| formula | space group | theory | remark | highest-frequency Γ mode without LO–TO splitting [cm-1] |
|---|---|---|---|---|
| Ti6WMoC4 | #160 | DFT (PBEsol) | without LO-TO splitting | 761 |